{"compound": "Mn2Se3", "space_group": "R-3", "method": "PBEsol", "net magnetic moment [μB/atom]": 1.10}
{"compound": "PdNi4Cu4(001) slab", "space_group": "I4/mmm", "system": "5.3 Å thick", "method": "HSE06", "net magnetic moment [μB/atom]": 0.40}
{"compound": "Pt6Ni5P(001) slab", "space_group": "Immm", "system": "17.2 Å thick", "method": "PBEsol", "net magnetic moment [μB/atom]": 0.34}
{"compound": "MnZn2N3(100) slab", "space_group": "Cmc21", "system": "9.4 Å thick", "method": "r2SCAN", "remark": "not the ground state", "net magnetic moment [μB/atom]": 0.33}
{"compound": "RhCo2(001) slab", "space_group": "P4/nmm", "system": "10.4 Å thick", "method": "r2SCAN", "net magnetic moment [μB/atom]": 1.61}
{"compound": "MnAuO3", "space_group": "P21/m", "method": "LDA+U", "remark": "not the ground state", "net magnetic moment [μB/atom]": 0.80}
{"compound": "TiCrMnAl", "space_group": "F-43m", "system": "(110) surface, 8.4 Å film", "method": "r2SCAN", "remark": "doubtful", "net magnetic moment [μB/atom]": 1.21}
{"compound": "NpAsS(100) slab", "space_group": "P4/nmm", "system": "3.8 Å thick", "method": "PBEsol+D3(BJ)", "net magnetic moment [μB/atom]": 1.29}
{"compound": "LaCrS3(001) slab", "space_group": "Pnma", "system": "6.5 Å thick", "method": "PBEsol+SOC", "net magnetic moment [μB/atom]": 0.60}
{"compound": "La3Cr2N6", "space_group": "I4/mmm", "method": "HISS", "remark": "doubtful", "net magnetic moment [μB/atom]": 0.27}
{"compound": "CoAgCu(110) slab", "space_group": "C2/m", "system": "10.1 Å thick", "method": "PBEsol", "net magnetic moment [μB/atom]": 0.56}
{"compound": "L21 TiMn2Al", "method": "TM", "remark": "doubtful", "net magnetic moment [μB/atom]": 0.74}
{"compound": "MnTa2F12", "space_group": "P-1", "method": "HSE06", "net magnetic moment [μB/atom]": 0.33}
{"compound": "BaSrOsRhO6", "space_group": "R3", "method": "HSE06", "net magnetic moment [μB/atom]": 0.30}
{"compound": "TiRuTaVO8", "space_group": "Imm2", "method": "LDA+U", "remark": "doubtful: the run may have ended in a false, metastable or unconverged electronic or spin state", "net magnetic moment [μB/atom]": 0.00}
{"compound": "CoPd3Ni4", "space_group": "I4/mmm", "method": "HSE06", "remark": "doubtful: the run may have ended in a false, metastable or unconverged electronic or spin state", "net magnetic moment [μB/atom]": 0.81}
{"compound": "Rh2Co(10-10) slab", "space_group": "P-3m1", "system": "6.8 Å thick", "method": "r2SCAN", "net magnetic moment [μB/atom]": 1.13}
{"compound": "manganese(II) nitride (Mn3N2)", "space_group": "R-3c", "system": "(0001) surface plane, 6.8 Å thick", "method": "PBEsol", "net magnetic moment [μB/atom]": 0.96}
{"compound": "La2Mn2O3Se2(100) slab", "space_group": "I4/mmm", "system": "6.0 Å thick", "method": "PBEsol", "remark": "not the ground state", "net magnetic moment [μB/atom]": 0.98}
{"compound": "Zr2TiGa2", "space_group": "P4/mbm", "system": "(100) surface, 10.5 Å film", "method": "PBEsol", "net magnetic moment [μB/atom]": 0.25}
{"compound": "Ba2CaFeSe6", "space_group": "C2/m", "method": "HSE06", "net magnetic moment [μB/atom]": 0.40}
{"compound": "MnBiS2Cl", "space_group": "Pnma", "system": "(010) surface, 7.7 Å film", "method": "r2SCAN+rVV10", "remark": "not the ground state", "net magnetic moment [μB/atom]": 1.00}
{"compound": "VSe2", "space_group": "R3m", "system": "sheet, 3 layers", "method": "r2SCAN+rVV10", "net magnetic moment [μB/atom]": 0.33}
{"compound": "Ag2PbMnCl6(10-10) slab", "space_group": "R-3", "system": "7.7 Å thick", "method": "PBEsol", "net magnetic moment [μB/atom]": 0.50}